Simulation summary

When $\mathrm{Ru_{Zn}}$ in wurtzite zinc(II) oxide (charge +3, spin 1/2, about Cs symmetry, nucleus: Ru with 5 O at 1.77 to 2.08 Å, part of the defect and with the most spin) is calculated with HSE06 hybrid DFT (remark: transition-metal guests' couplings missed their lab check; the orbital term is left out, and may be large), the smallest-magnitude principal value of the ¹⁰¹Ru hyperfine tensor is 17.2 MHz, the intermediate-magnitude principal value of the ¹⁰¹Ru hyperfine tensor is 51.6 MHz, the A(¹⁰¹Ru) principal component of largest magnitude is 135 MHz and the core-polarization part of the isotropic ¹⁰¹Ru hyperfine coupling is 20.8 MHz.